DFT results

According to DFT (LDA), Pd replacing Bi in rhombohedral Ba2BiTaO6 (1/4 substitution) (remark: doubtful: it includes the strain energy of another functional's geometry) has a substitution energy of 2.5 eV. According to DFT-PBEsol, the (100) facet of In3Ga2PSb4 [Imm2, orthorhombic] (thickness t = 8.8 Å) has a theoretical minimum vertical band gap of 0.485 eV. According to DFT-PBEsol, N replacing S (site 2 of 2) in Ca2Y3S6 [C2/m, monoclinic] (1/18 substitution) has a substitution energy of 1.6 eV. At the GAM level, a neutral Se vacancy in a sheet of PtPd2Te3Se3 (36-atom cell, from the pure elements) (remark: doubtful: it includes the strain energy of another functional's geometry) shows a formation energy of 0.1 eV.